## substrate-free ZrO2 film 6 cation layers thick, cut parallel to the (110) plane of the tetragonal P42/nmc crystal, (a, b, c) = (3.6, 3.6, 5.2) Å for indexing, 2:1 Cl-for-O exchange on both faces, 1 O replaced per face per 26 Å² cell
r2SCAN on r2SCAN+rVV10 geometries results
remark: not checked against measurements; it may have no barrier to the lower form; only metastable
surface formation energy (mean of both faces, relative to the crystal and free HCl and H2O at 0 K): 1.12 J/m²
E − E_ref (ref.: bulk monoclinic P21/c with isolated HCl and H2O at 0 K): 387.8 meV per cation
total-energy change per oxygen atom of the bare film replaced by 2 Cl, with uptake of HCl and release of H2O (exothermic if negative): -1.246 eV
size of the vacuum-level shift from one face to the other: 0.03 eV

## freestanding (111)-oriented Hf0.5Zr0.5O2 thin film 6 cation layers thick, cut from the ferroelectric orthorhombic Pca2_1 phase, polarization along the c axis, alternating Hf/Zr layers, OH⁻ added to the positive side and H⁺ to the negative side, 1 of each per 45 Å² surface cell
LDA on r2SCAN+rVV10 geometries results
remark: not checked against measurements
surface formation energy (mean of both faces, relative to the crystal and free H2O at 0 K): 1.14 J/m²
ΔE vs. bulk m-phase (P21/c) and free H2O at 0 K: 311.8 meV per cation
polymorph energy of the bulk from which the slab was cut, measured from the monoclinic (P21/c) bulk: 43.3 meV per cation
E(products) − E(reactants) per pair of charges put on the faces when the bare slab takes up H2O: -2.736 eV